Simulation summary

We ran r²SCAN+rVV10 on AgAuSb4 (space group P21/c) and found that its volume is 25.2 Å³ per atom.

We ran r²SCAN+rVV10 on Zn₂PbK₂S₄ (space group C2/m, monoclinic) and found that its volume is 24.5 Å³ per atom.

When USrBa₂O₆ (space group R3̄, rhombohedral) is calculated with r2SCAN, the volume is 17.4 Å³ per atom.

When LuCoGe (space group Pnma) is calculated with r2SCAN, the volume is 16.7 Å³ per atom.

When Ir₄Zr₂P₃ (space group P6̄2m, hexagonal) is calculated with r2SCAN, the volume is 15.2 Å³ per atom.

We ran r2SCAN on Sr7La (space group Fm-3m) and found that its volume is 54.6 Å³ per atom.

When SnZn₂Au₉Ca₂ (space group C222, orthorhombic) is calculated with r2SCAN, the volume is 19.3 Å³ per atom.

When MnCs₂GeBr₆ (space group Fm3̄m, cubic) is calculated with r²SCAN+U+rVV10, the volume is 32.2 Å³ per atom.